First-principles data

crystal & system & method & remark & quadrupole coupling constant C_Q of ¹¹⁵In [MHz] & EFG tensor asymmetry \\
\hline
amorphous InGaZnO$_{4}$ with a low mass density of 5.53 g cm⁻³ & In atom (bonded to 5 O; 2.74 Å from the defect) at an O vacancy holding two H (charge +2; as one H on metal and a hydroxyl; the missing O was bonded to 2 In and 1 Zn; nearest metals In at 2.1 Å, In at 2.1 Å, Zn at 2.6 Å, Zn at 3.6 Å and Zn at 3.6 Å) & r2SCAN meta-GGA & such values missed their lab check, which had only other elements; a learned potential made the glass; the sign means little, as η is near 1 & 140 & 0.91 \\